Computed values

According to SevenNet-l3i5 (machine-learned potential), TiNbAu (No. 129) has an incompressibility of 134 GPa. According to r2SCAN, ordered Sc0.8In0.2N (No. 87) has an incompressibility of 206 GPa. According to r2SCAN, VRuIrPt (No. 47) has an incompressibility of 314 GPa. According to PBEsol, LaCuO2 (No. 194) has an incompressibility of 111 GPa. Experimentally, LaCuO2 (delafossite, rhombohedral, R-3m) has a bulk modulus of 154 GPa (powder, high-pressure XRD). At the PBEsol level, Ta3VMo2 (No. 123) shows an incompressibility of 228 GPa. According to MACE-MPA-0 (machine-learned potential), ordered Sc0.2Ga0.8N (No. 119) has an incompressibility of 148 GPa. According to PET-OMat-S (machine-learned potential), MgPd5Te (No. 123) has an incompressibility of 120 GPa. According to PBEsol, MgZnC2N4 (R-3m) (1 + 1 superlattice) has an incompressibility of 113 GPa. According to HSE06, Au4Ca4Bi3Sb (No. 215) has an incompressibility of 57 GPa. At the HSE06 level, La3Ti3Al2C2 (Fmmm) shows an incompressibility of 90 GPa. According to PBEsol, CaGeF6 (Fm-3m) has an incompressibility of 63 GPa. According to PBEsol, ordered Cd0.6Zn0.4Se0.2S0.2Te0.6 (No. 8) has an incompressibility of 50 GPa.